Simulation summary

Q: What does SevenNet-0 (machine-learned potential) give for Cr2MoGe6 in C222?
A: The ΔHf is -0.07 eV atom⁻¹.

Q: What does PBE give for Cd3ZnS2Se2 in Pm?
A: The mean separation ⟨d⟩ between zinc and its 4 closest neighbors is 2.467 Å and the mean separation ⟨d⟩ between cadmium and its 4 closest neighbors is 2.618 Å.

Task: estimate the r2SCAN result for PdTiSi2 in Pmc21.
Answer: ΔHf -0.48 eV atom⁻¹

Task: estimate the r2SCAN result for Si replacing Ga in GaInSc2O6 in R3 (1 of 4 replaced).
Answer: cell length a 5.298 Å, cell parameter along the c axis 14.20 Å, average distance from the dopant site to its 6 nearest neighbors 1.841 Å and relative change in volume per atom -0.163 %

Task: estimate the r2SCAN+D3(BJ)-ATM result for the scheelite ThGeO4 (001) surface (t_film = 5.7 Å).
Answer: specific surface energy 1.20 J/m²

Task: estimate the AM05 result for BiSb3I12 in R3 (remark: doubtful: it includes the strain energy of another functional's geometry).
Answer: ΔHf -0.69 eV atom⁻¹

Q: What does PBE give for a film with its surfaces parallel to the (110) planes of TiRu (≈9 Å thick, Ti → Ta substitution at the outermost Ti sites)?
A: The near-Fermi-level density of states (DOS, window half-width ≈ 0.2 eV) is 0.588 states/eV per atom.

Q: What does PBE give for Sb replacing Si in NbYBe2SiGe in P3m1 (doped with 25% antimony)?
A: The cell length a is 3.822 Å, the cell parameter along the c axis is 7.479 Å, the average distance from the dopant site to its 3 nearest neighbors is 2.335 Å and the relative change in volume per atom is 2.947 %.

Q: What does PBEsol give for a neutral interstitial F atom in ordered Ge0.4Si0.6 in R-3m (30-atom supercell)?
A: The maximum host-atom displacement Δr_max is 0.642 Å.

Q: What does SevenNet-0 (machine-learned potential) give for NiPd2RuGe2 in P4/nmm?
A: The volume per atom is 14.6 Å³ per atom.

Task: estimate the PBE result for a neutral Zn vacancy in HgZnTe2 in R3m (under +2.4% of biaxial strain in the (0001) plane ({111} on the underlying cubic axes), 28-atom cell, from the pure elements) (remark: doubtful: it includes the strain energy of another functional's geometry).
Answer: E_f 1.87 eV

Q: What does PET-OMat-S (machine-learned potential) give for the ordered Cs0.5K0.5Br (11-20) surface in P-3m1 (t_film = 9.4 Å)?
A: The specific surface energy is 0.15 J/m².

Q: What does WC give for GaK3Cl6 in Fm-3m?
A: The ΔHf is -1.86 eV atom⁻¹.

Q: What does LDA give for a sheet of MnFeP2S6 in C2 (1 layer)?
A: The magnetic moment per atom is 0.80 Bohr magnetons per atom.

Task: estimate the r2SCAN result for the wolframite-type TaScO4 (010) surface in P2/c (t_film = 5.7 Å).
Answer: average nearest-neighbor distance 1.913 Å, separation of the film's two opposite outermost atomic planes 4.420 Å and closest atom–atom distance 1.856 Å

Q: What does rVV10 give for GeSb2Se4 in R3m?
A: The ΔHf is -0.25 eV atom⁻¹.